Ga2O4Sr (P21, no. 4), Sr(Ga), 2a site at (0.27, 0.34, 0.2) by HSE06 (remark: further charges may be stable) -> (0/-) CTL above the VBM 1.52 eV, (0/-) CTL below the CBM 3.29 eV
CaO12S3Zr (R3c, no. 161), La(Ca) by HSE06 (remark: further charges may be stable) -> (+/0) CTL above the VBM 5.10 eV, (+/0) CTL below the CBM 0.80 eV
CaIn2S4 (Cccm, no. 66), Ni(In) by HSE06 -> (3+/2+) CTL above the VBM 0.08 eV, (3+/2+) CTL below the CBM 3.03 eV, (0/-) CTL above the VBM 0.62 eV, (0/-) CTL below the CBM 2.49 eV, (-/2-) CTL above the VBM 3.04 eV, (-/2-) CTL below the CBM 0.07 eV
Mg3WO6 (R-3), interstitial Mg by HSE06 (remark: further charges may be stable) -> (2+/+) CTL above the VBM 3.68 eV, (2+/+) CTL below the CBM 1.13 eV, (+/0) CTL above the VBM 4.10 eV, (+/0) CTL below the CBM 0.71 eV